Calculated properties

At the HSE06 with spin–orbit coupling level, holes in trigonal ordered MgTe$_{0.8}$Se$_{0.2}$ (P3m1, trigonal) shows a S (600 K, doping 1e+18 cm⁻³) of 495 μV/K, a S (600 K, doping 1e+19 cm⁻³) of 303 μV/K, a S (600 K, doping 1e+20 cm⁻³) of 164 μV/K and a S (600 K, doping 1e+21 cm⁻³) of 83 μV/K.